Computed values

Calculations on Si on C's site near the interface of nitrided SiO2 on the polar faces of 4H-SiC (0.4 Å into the 4H-SiC from interface 2, the C face, (000-1), of 4H-SiC against nitrided SiO2, at a site bonded to 1 O + 3 Si) with HSE (remark: one site in one model; one charge is only metastable; a charge may be bound only by the small cell; this method missed its lab check) yield a vertical level above valence band of 4H-SiC (charge -2 to -1) of 3.39 eV, a relaxation energy after the vertical transition (charge -2 to -1) of 0.59 eV and a mass-weighted displacement ΔQ between the charge states (-1/-2) of 1.7 amu^½ Å.